P4_2/mnm RuO2(100)/Fm-3m ScS(100) stack
functional: r²SCAN+rVV10
work of separation: 2.99 J/m²
shortest distance across: 1.83 Å
contact potential: 2.96 eV

I4/mmm Bi2O2Se(103) on Cmce Bi2TeO6(111)
functional: r²SCAN+rVV10
work of separation: 0.894 J/m²
shortest distance across: 2.21 Å
interface dipole: 0.0517 eV

I4/mmm SnF4(001) on I-42d AgGaS2(101)
functional: r²SCAN+rVV10
work of separation: 0.189 J/m²
shortest distance across: 2.57 Å
interface dipole: 1.30 eV

Pbca PdSe2(001)/R-3m CuCrO2(1-102) stack
functional: r²SCAN+rVV10
work of separation: 0.724 J/m²
shortest distance across: 2.64 Å
interface dipole: 0.176 eV

R-3m RbPrSe2(10-14)/I-42d CuGaS2(101) stack
functional: r²SCAN+rVV10
work of separation: 0.648 J/m²
shortest distance across: 2.33 Å
interface dipole: -1.27 eV

Fm-3m PbS(100)/I4/mmm Ba2ZnN2(001) stack
functional: r²SCAN+rVV10
work of separation: 1.02 J/m²
shortest distance across: 2.74 Å
interface dipole: 2.92 eV

RhTe2 bilayer
functional: r²SCAN+rVV10
remark: this method failed a lab check: work of separation
work of separation: 0.820 J/m²

P-3m1 MgCl2(0001)/I-42d AgInSe2(103) stack, lattice match 2
functional: r²SCAN+rVV10
work of separation: 0.139 J/m²
shortest distance across: 3.38 Å
interface dipole: -0.0504 eV